Calculated properties

Formula & System & Functional & Remark & Result \\
\hline
clean (10$\bar{1}$0) surface of ruthenium & reaction [C6H5N]H* + Ru(EtCp)2 → [C6H5N]Ru(EtCp)* + EtCpH (Ru(EtCp)2 = bis(ethylcyclopentadienyl)ruthenium) at a full inhibitor layer of aniline (bound by aniline → C6H6N* + ½ H2; 3.3 per nm²), cell footprint 0.92 nm² & r2SCAN+rVV10 & a spectator ligand has slipped on or left its metal; an unconfirmed saddle; r2SCAN+rVV10's magnetism here may be an artefact & Bader charge of the reacting N atom at the transition state -1.10 e; Bader charge of the reacting H atom at the transition state 0.07 e; Bader charge of the reacting Ru atom at the transition state 0.78 e; Bader charge of the reacting C atom at the transition state -0.09 e \\
amorphous InGaZnO4 with 6.9 OH per nm² & reaction [C6H5N]H* + Ru(EtCp)2 → [C6H5N]Ru(EtCp)* + EtCpH (Ru(EtCp)2 = bis(ethylcyclopentadienyl)ruthenium) at a full inhibitor layer of aniline (bound by aniline + OH* → C6H6N* + H2O; 4.3 per nm²), less one molecule per cell,, 1.16 nm² cell & r2SCAN+rVV10 & one patch of a glass that a learned potential made; the slab has a lower form & Bader charge of the reacting N atom at the transition state -1.21 e; Bader charge of the reacting H atom at the transition state 0.34 e; Bader charge of the reacting Ru atom at the transition state 0.78 e; Bader charge of the reacting C atom at the transition state -0.15 e \\
amorphous Si3N4 with 4.3 NH2 and 4.3 NH per nm², carrying the product of N-H* + Ru(EtCp)(NC4H4) → N-Ru(EtCp)* + pyrrole & reaction Ru(EtCp)* + H2 → RuH(EtCp)* + H* (with that H on an atom that held the fragment), 1.16 nm² cell & r2SCAN+rVV10 & one patch of a glass that a learned potential made; the precursor's own reaction is doubtful; the slab has a lower form & Bader charge of the reacting N atom at the transition state -1.64 e; Bader charge of the reacting Ru atom at the transition state 0.69 e \\
clean (111) surface of copper & reaction [C3H2N2]H* + HfCl4 → [C3H2N2]HfCl3* + HCl at a full inhibitor layer of imidazole (bound by imidazole → C3H3N2* + ½ H2; 6.1 per nm²), less one molecule per cell,, cell footprint 1.48 nm² & r2SCAN+rVV10 & - & Bader charge of the reacting N atom at the transition state -1.33 e; Bader charge of the reacting H atom at the transition state 0.41 e; Bader charge of the reacting Hf atom at the transition state 2.45 e; Bader charge of the reacting Cl atom at the transition state -0.46 e \\
clean TiN(100) surface & reaction [C5H4N]* + Mo(cht)(CO)3 → [C5H4N]Mo(cht)(CO)2* + CO (Mo(cht)(CO)3 = tricarbonyl(cycloheptatriene)molybdenum) at a full inhibitor layer of pyridine (bound by pyridine → C5H4N* + ½ H2; 4.5 per nm²), less one molecule per cell,, cell footprint 1.78 nm² & r2SCAN+rVV10 & a spectator ligand has slipped on or left its metal & Bader charge of the reacting N atom at the transition state -1.24 e; Bader charge of the reacting Mo atom at the transition state 1.35 e; Bader charge of the reacting C atom at the transition state 1.15 e \\
aminated (001) surface of monoclinic HfO$_{2}$ with bridging NH$_{2}$ and OH densities of 3.8 and 3.8 nm⁻², respectively & reaction HfCl4 → HfCl3* + Cl*, cell footprint 1.06 nm² & r2SCAN+rVV10 & the slab has a lower form & Bader charge of the reacting N atom at the transition state -1.38 e; Bader charge of the reacting Cl atom at the transition state -0.72 e \\
clean (110) surface of tungsten & reaction [C2H6N]* + WF6 → F* + [C2H6N]WF5 at a full inhibitor layer of bis(dimethylamino)dimethylsilane (bound by SiMe2(NMe2)2 → SiC4H12N* + C2H6N*; 1.3 per nm²), cell footprint 1.48 nm² & r2SCAN+rVV10 & an unconfirmed saddle; other bonds change too & Bader charge of the reacting N atom at the transition state -1.21 e; Bader charge of the reacting F atom at the transition state -0.72 e \\
SiO$_{2}$(101) (α-cristobalite, NH$_{2}$ coverage 4.9 nm⁻²) & reaction Mo(CO)6 → Mo(CO)5* + CO, cell footprint 1.63 nm² & r2SCAN+rVV10 & the slab has a lower form; the surface is metastable, as it has a lower form & Bader charge of the reacting N atom at the transition state -1.57 e; Bader charge of the reacting Mo atom at the transition state 1.45 e; Bader charge of the reacting C atom at the transition state 1.11 e \\